First-principles data

HSE06 hybrid DFT run on InPd2Np2 in P4/mbm, No. 127, Ga incorporated on the In sublattice (Ga(In)), site fraction 1/6 (remark: not the ground state) finished: largest on-site spin moment = 3.661 μB
r2SCAN+D3(BJ)-ATM+SOC run on ordered Ba0.5Sr0.25Ca0.25 in P4mm, No. 99, (110) facet, 16.9 Å thick finished: work function φ = 2.57 eV